delafossite ScCuO2(11-20) (R-3m), film thickness 9.6 Å by HISS => ionization energy 5.46 eV
Br1 Rh1 Te1 (C2/m), 2D sheet, 3-layer by rVV10 => ionization energy 5.26 eV
At2 Pb1 (R-3m), 2D sheet, 3-layer by DFT-LDA => ionization energy 6.05 eV
At3 K1 Rb2(11-20) (P-3m1), film thickness 10.4 Å by GGA-PBEsol => ionization energy 5.14 eV
SrZnO2 (Pnma), (100) surface, 11.6 Å film by BEEF-vdW => ionization energy 5.26 eV
As4 Ba2 In2 Sr1(010) (C2/m), film thickness 4.3 Å by DFT-LDA => ionization energy 2.53 eV
Mo3S2SeTe3 (Cm), sheet, 2 layers by r²SCAN+rVV10 (remark: doubtful) => ionization energy 5.54 eV
Ag2PdSnF8 (P-1), (110) surface, 3.7 Å film by vdW-DF-cx => ionization energy 6.39 eV
Mo1 Se4 Zr1, 2D sheet by r²SCAN => ionization energy 6.02 eV
Cu1 Mo1 O4(110) (Cmcm), film thickness 14.4 Å by r²SCAN => ionization energy 5.62 eV
Ge1 Sn1 Te2 (Pmc21), 2D sheet, 2-layer by MGGAC (remark: doubtful: the cells may differ in a second way, such as a distortion that only some of them made, so their differences needn't come from the stated change) => ionization energy 4.01 eV
MnPtF6 (R-3), (10-10) surface, 6.0 Å film by HSE (remark: not the ground state) => ionization energy 8.41 eV
Bi1 Si1 Te3 (R-3), 2D sheet, 3-layer by sX-LDA => ionization energy 5.48 eV
InSe2 (C2/m), sheet, 1 layer by r²SCAN+D3(BJ) => ionization energy 5.88 eV
Bi1 Sb1 Te3 (R3m), 2D sheet, 2-layer by r²SCAN+D3(BJ) (remark: doubtful) => ionization energy 5.00 eV
As1 Ba2 Ge1 N1(010) (P21/m), film thickness 10.4 Å by optPBE-vdW => ionization energy 3.19 eV
double perovskite Ca2MgWO6(010), film thickness 8.3 Å by r²SCAN => ionization energy 5.76 eV
Ge1 I2 La2 (R-3m), 2D sheet, 3-layer by PBEsol+D3(BJ) => ionization energy 4.74 eV
As1 Cl1 Se1, 2D sheet by GGA-PBEsol (remark: doubtful) => ionization energy 5.66 eV
NiBiO4 (I41md), (110) surface, 9.5 Å film by r²SCAN => ionization energy 6.86 eV
brookite TiO2(010) (Pbca), film thickness 13.8 Å by r²SCAN => ionization energy 8.12 eV [lab value: TiO2 (anatase, I41/amd): ionisation energy 7.3 eV (valence band maximum relative to vacuum)]
gamma-CuI(110), film thickness 6.3 Å by HSE => ionization energy 5.78 eV [lab value: CuI (F-43m): ionisation energy 6 eV (photoemission threshold)]
As1 Cd1 Cs1, (100)-oriented film, film thickness ~9 Å, plane indexed on the ordered lattice by HISS => ionization energy 3.26 eV
Ge3 Se2 Sn2 Te3(11-20) (R3m), film thickness 8.3 Å by GGA-PBEsol => ionization energy 4.65 eV
LiAuH2 (R-3m), (11-20) surface, 4.7 Å film by HSE => ionization energy 5.51 eV
Cu2 Ge1 O3(010) (Cc), film thickness 5.3 Å by GGA-PBEsol => ionization energy 6.22 eV
PbZnO2 (P4mm), sheet, 1 layer by DFT-LDA (remark: doubtful) => ionization energy 3.74 eV
Cs1 Cu1 F3(100) (P4/mbm), film thickness 9.7 Å by HSE (remark: doubtful: this k-mesh is coarse for a metal) => ionization energy 7.99 eV
Ca2SnO4 (Pbam), (100) surface, 8.6 Å film by SG4 => ionization energy 5.38 eV
As2 Cs2 Ga2 O1, (110)-oriented film, roughly 8 angstroms thick, using the ordered phase's crystallographic axes, outermost cesium atoms replaced by thallium by HISS => ionization energy 5.10 eV
Cr1 F6 Na1(001) (Fm-3m), film thickness 4.1 Å by DFT-LDA => ionization energy 7.39 eV
Ga1 In1 P1 Sb1(100) (Pmm2), film thickness 18.9 Å by HSE => ionization energy 4.80 eV